Calculated properties

- monoclinic Sr2IrGa2 (C2/m, monoclinic): DFT-PBEsol density of electronic states g(E) within roughly 0.4 eV on either side of the Fermi level 0.658 states/eV per atom
- Ba2Ir3AgSn4 (C222), Bi substituting for Sn (site 1 of 3), 1 in 12: optB86b-vdW density of electronic states g(E) within roughly 0.4 eV on either side of the Fermi level 0.676 states/eV per atom
- Y5HfN6 (C2/m): r2SCAN+D3(BJ)-ATM density of electronic states g(E) within roughly 0.4 eV on either side of the Fermi level 0.121 states/eV per atom
- tetragonal RuRh2NiAl4 (P4mm, tetragonal): r2SCAN+SOC density of electronic states g(E) within roughly 0.4 eV on either side of the Fermi level 0.283 states/eV per atom
- orthorhombic Ba2MgPd4In3 (C222, orthorhombic), Sr-on-Ba substitution, 1 out of 6: DFT-r2SCAN density of electronic states g(E) within roughly 0.4 eV on either side of the Fermi level 0.500 states/eV per atom
- beta-Ta2N: optB88-vdW density of electronic states g(E) within roughly 0.4 eV on either side of the Fermi level 0.380 states/eV per atom
- orthorhombic IrRh2CoO8 (Cmmm, orthorhombic), neutral Rh vacancy, supercell size: 24 atoms: DFT-PBEsol density of electronic states g(E) within roughly 0.4 eV on either side of the Fermi level 0.581 states/eV per atom, spin polarisation near the Fermi level -0.18 %, max. atomic spin moment m_s 0.581 Bohr magnetons
- orthorhombic Sc3C (Immm, orthorhombic): r2SCAN+SOC density of electronic states g(E) within roughly 0.4 eV on either side of the Fermi level 1.010 states/eV per atom